DFT results

MnPd2Ga (100) (space group #139), d_slab = 7.9 Å | DFT-HSE06 | workfunction: 4.27 eV
MgPb3S4 (11-20) (space group #166), d_slab = 8.1 Å | HISS | calculated band-gap energy: 2.67 eV
MgVO3 (space group #63), Nb_{V} defect, 1/8 substitution | DFT-PBEsol | net spin magnetic moment per cell: 8 μB | largest single-site spin moment (m_max): 0.826 μB
La6GaSn2 (10-10) (space group #189), d_slab = 21.2 Å | DFT-PBEsol | workfunction: 2.81 eV
Rb2OsF2Br4 (space group #12), O_{F} defect, 1/8 substitution | DFT-HSE06 | calculated widest band gap in the vicinity of the Fermi level: 1.868 eV | calculated energy gap between occupied and unoccupied states: 1.868 eV | net spin magnetic moment per cell: 7 μB | largest single-site spin moment (m_max): 1.180 μB
Ca4In3 (space group R-3), neutral Ca vacancy (next to 2 Ca and 6 In), 28-atom cell, In-rich | PET-MAD-S 1.6 (machine-learned potential) | defect formation energy: -0.36 eV
Ba2La4Sb3O2 (space group I4/mmm), (101) surface, 14.5 Å film | DFT-r2SCAN | average nearest-neighbour interatomic distance: 2.760 Å | slab thickness between the outermost nuclei: 13.67 Å | minimum interatomic distance: 2.369 Å
HfSn3O8 (space group #71), Vac_{O}^{0} defect (site 1 of 3), calculated in a cell of 24 atoms | DFT-HSE06 | calculated widest band gap in the vicinity of the Fermi level: 1.328 eV | calculated energy gap between occupied and unoccupied states: 1.328 eV
PbTi3O7 (space group P21/m) | GW (G₀W₀@HSE06) | calculated band-gap energy: 4.03 eV
Pb4ZnCdSn2Te8 (space group #139) | DFT-PBEsol (remark: doubtful: the cell and its end members may not have kept one structure) | alloy formation enthalpy from the P4/mmm parent compounds Pb2CdSnTe4 and Pb2ZnSnTe4: -1.057 meV per atom
PtCoO2 (space group #166), Mg_{Pt} defect, 1/7 substitution | DFT-PBEsol | energy of substitution: -2.41 eV
Lu4PdPt3Si4 (space group #5) | DFT-r2SCAN | avg. distance from Pt to its 3 NNs: 2.350 Å | avg. distance from Pd to its 3 NNs: 2.355 Å
BaAg2SnSe3Te (space group #1), Fe_{Sn} defect, 1/4 substitution | r2SCAN+rVV10 (remark: doubtful: it includes the strain energy of another functional's geometry) | energy of substitution: 0.75 eV
BaSr3S4 (110) (space group #123), d_slab = 6.1 Å | HISS | calculated band-gap energy: 3.94 eV
SnSiGe2 (110) (space group #44), H-passivated thin film, t = 11.8 Å | DFT-HSE06 | ionization potential (IP): 4.80 eV
NaRuPb2O6 (space group P21/c), (001) surface, 4.0 Å film | PBEsol+DMFT | largest screened d-shell local moment in the paramagnetic phase: 0.643 μB | maximum equal-time d-shell moment: 1.730 μB
ScZr2Co (100) (space group #62), d_slab = 12.3 Å | DFT-HSE06 | DOS near E_F (about ±0.2 eV): 0.881 states/eV per atom
ZrPtGe (010) (space group #62), d_slab = 7.9 Å | DFT-HSE06 | workfunction: 4.42 eV
RbAgHgSe2 (space group #12), Cd_{Ag} defect, 1/6 substitution | SevenNet-0 (machine-learned potential) (remark: doubtful: it relaxed to a cell whose proportions differ from the given one's by over 8%) | energy of substitution: -0.72 eV
Ca2AlGeP (space group P21/m), neutral Al vacancy, 30-atom cell | BLYP (remark: doubtful) | net spin magnetic moment per cell: 0.247 μB | largest single-site spin moment (m_max): 0.046 μB
rhombohedral As, free-standing 2D crystal, layer count 1 | DFT (LDA) | E_vac − E_CBM: 4.06 eV
Sc4AgCu2Ga (space group R-3m), (10-10) surface, 6.7 Å film | PET-MAD-S 1.6 (machine-learned potential) | specific surface energy: 1.50 J/m2
Li3IrO4 (space group P-1) | DFT-r2SCAN | length of lattice vector a: 3.057 Å | unit-cell parameter b: 4.987 Å | unit-cell parameter c: 5.055 Å
Ca4Ag2Ga (space group #166) | r2SCAN+rVV10 | DOS near E_F (about ±0.2 eV): 0.524 states/eV per atom
In2Te5 (space group #12), free-standing 2D crystal, layer count 1 | DFT (LDA) | calculated minimum direct energy gap: 1.283 eV
ScCuIn (space group #157), Vac_{Cu}^{0} defect (next to 6 In and 3 Sc), calculated in a cell of 27 atoms | r2SCAN+SOC | DOS near E_F (about ±0.4 eV): 0.488 states/eV per atom
SrCu2B2O6 (space group #140), Ge_{B} defect, 1/8 substitution | PBEsol+DMFT (remark: not the ground state) | largest screened d-shell local moment in the paramagnetic phase: 0.854 μB | maximum equal-time d-shell moment: 0.952 μB
TlNiGaF6 (space group #149), O_{i}^{0} defect, 27-atom cell, μ_i = μ_i(pure element) | DFT-PBEsol | defect formation energy: 1.90 eV
Cs2Hg3Ge2S8 (space group #2), Vac_{Ge}^{0} defect, 30-atom cell, μ_i = μ_i(pure element) | AM05 (remark: doubtful: it includes the strain energy of another functional's geometry) | defect formation energy: 2.45 eV
Mg3CdSe4 (space group #215), Vac_{Se}^{0} defect, 32-atom cell, μ_i = μ_i(pure element) | DFT-PBEsol | defect formation energy: 3.39 eV
BaPtAs2O8 (space group C2/m), Bi substituting for As, 1 in 6 | DFT-HSE06 (remark: doubtful: two programs disagree under PBEsol) | energy of substitution: 3.60 eV
Ca6MgGa (space group #12), Zn_{Ga} defect, 1/4 substitution | mBEEF (remark: doubtful: it includes the strain energy of another functional's geometry) | energy of substitution: 0.59 eV